Computed values

Q: What does ωB97M-V/C-PCM//B3LYP-D4 with no outer waters give for the formation of [Ni(C₃H₄N₂)(OH)(H₂O)₄]⁺ from [Ni(H₂O)₆]²⁺ and C₃H₃N₂⁻ with release of H₂O in aqueous solution (ligand, in any protonation state: imidazole) (remark: the same calculation in ωB97M-V/SMD missed its lab check)?
A: The log10 K_assoc at T = 25 °C is 14.6.

Q: What does ωB97M-V/C-PCM//B3LYP-D4 with no outer waters give for [Pb(H₂O)₆]²⁺ + NH₃ ⇌ [Pb(NH₃)(H₂O)₅]²⁺ + H₂O in water (remark: the same calculation in ωB97M-V/SMD missed its lab check)?
A: The log10 K_assoc at T = 25 °C is 6.2.

Q: What does LC-ωPBE-D3(BJ)/SMD//B3LYP-D4 with no outer waters give for the aqueous equilibrium [In(H2O)6]³⁺ + C6H4NO2⁻ ⇌ [In(C6H4NO2)(H2O)4]²⁺ + 2 H2O (ligand, in any protonation state: picolinate) (remark: the same calculation in ωB97M-V/SMD missed its lab check; the method's mean absolute error on like measurements is 8.8 log units)?
A: The log10 K_assoc at T = 25 °C is 18.4.

Q: What does LC-ωPBE-D3(BJ)/SMD//B3LYP-D4 with no outer waters give for the aqueous equilibrium [VF6]⁻ + F⁻ ⇌ [VF7]²⁻ (remark: the same calculation in ωB97M-V/SMD missed its lab check; the method's mean absolute error on like measurements is 8.8 log units)?
A: The log10 K_assoc at T = 25 °C is -10.4.